{"compound": "MgNbPt2", "space_group": "P4/mmm", "method": "HSE06", "cell volume per atom [A^3/atom]": 15.7}